DFT results

With DFT (r2SCAN), we obtain for orthorhombic Pb5Si3 (No. 38) a DOS within ~0.4 eV of EF of 0.396 states/eV per atom and an ω_max(Γ) of the simulation cell of 447.3 cm^-1.